Simulation summary

According to r2SCAN+rVV10, RP Ca<sub>2</sub>HfO<sub>4</sub> (stress-free, space group Pbca, the ideal Ruddlesden-Popper cell's axes a ≤ b) has a lattice parameter along the a axis of 4.019 Å, a unit-cell dimension b of 4.019 Å, a lattice constant c of 11.803 Å and a cell volume per formula unit of 95.29 Å^3.
At the r2SCAN+rVV10 level, an isolated Mo adatom on Cu(100) with 25% Pt in the top layer (remark: functionals disagree on its spin; the added element's arrangement is assumed) shows a nearest Cu neighbor distance in the transition-state geometry of the most favorable hop of 2.44 Å, an elevation above the unadsorbed surface's outermost atom at the activated state of the easiest hop of 1.88 Å, a Bader partial charge at the lowest-barrier hop's transition state of 0.51 e and an absolute Hirshfeld spin moment of the adatom at the saddle point of the easiest hop of 4.16 Bohr magnetons.
At the HSE06 + Boltzmann transport with a constant mean free path level, Y2CH2 (space group P-3m1) (r2SCAN structure) (remark: not checked against measurements; its Fermi surface is small, so slight doping could change this greatly) shows a relative resistivity change in a transverse magnetic field (orbital effect, averaged over three axes, B times mean free path of 100 T nm) of 2.4 %, a relative resistivity change in a transverse magnetic field (orbital effect, averaged over three axes, B times mean free path of 1000 T nm) of 170 %, a longitudinal orbital MR (three-axis average, field × mean free path = 100 T nm) of 0.47 % and a longitudinal orbital MR (three-axis average, field × mean free path = 1000 T nm) of 9.6 %.
According to DFT-r2SCAN, the recoil ejection of Si from the surface of adsorbate-free buckled-dimer Si(100)-p(2×2) surface (kick 25° from the outward normal at a random open azimuth to the Si atom, which has 3 Si-Si bonds to the surface and is outermost, 1.18 nm² cell at 0 K) (remark: on a coarse k-mesh that may miss the band edges) has a theoretical pre-recoil slab bandgap of 0.47 eV.
According to r2SCAN with semicore states, an In atom (bonded to 6 O at 2.15 to 2.25 Å) in amorphous oxide with a metal composition of In:Ga:Zn = 10:1:1 (pristine, quenched model 1) (remark: such values missed their lab check, which had only other elements; a learned potential made the glass) has a ¹¹⁵In quadrupole coupling C_Q (eQV_zz/h) of 151 MHz.
At the ωB97M-V//ωB97X-D3(BJ) level, the gas-phase dissociation Ge(OMe)2⁺ (rearranged) → Ge(OMe) + OCH3⁺ (rearranged) (remark: not checked against measurements) shows a fragmentation energy at 0 K of 2.21 eV.
According to r2SCAN ΔSCF on r2SCAN+rVV10 geometries, a Hf atom (in Cl3Hf; bonded to 3 Cl, and to 2 O of the surface) of the adsorbed product of the step O-H* + HfCl4 → O-HfCl3* + HCl on (0001)-oriented crystalline SiO<sub>2</sub> (α-quartz) with 9.7 geminal surface hydroxyls per nm² (surface concentration Γ = 0.70 nm⁻²) (remark: not checked against measurements; the product may have lower forms; less sure for a transition metal in a compound) has a XPS chemical shift of Hf 4f7/2 vs. Hf bonded to 4 Cl in HfCl<sub>4</sub>(g) of -1.14 eV, an initial-state component of the Hf 4f7/2 binding energy shift with respect to Hf coordinated by 4 Cl atoms in gaseous HfCl<sub>4</sub> of -0.49 eV and a Hf 4f7/2 BE shift due to final-state effects, referenced to Hf with 4 bonded Cl neighbors in HfCl<sub>4</sub> vapor of -0.65 eV.
At the rev-vdW-DF2 level, oxygen interstitial in the subsurface region of tetragonal MoSi<sub>2</sub>(112) (Si-terminated) (weakest-bound O at 4.8 atoms/nm² (4/cell), most stable site at 2.15–4.3 Å depth, others still adsorbed) (remark: a host atom moved far off its site) shows a wavenumber ν̃ of the lowest of three localised oxygen vibrations in a static lattice of 331 cm^-1, a middle of the three vibrational frequencies of O (host atoms fixed) of 424 cm^-1 and an O vib. freq. (fixed host, max. of 3 modes) of 621 cm^-1.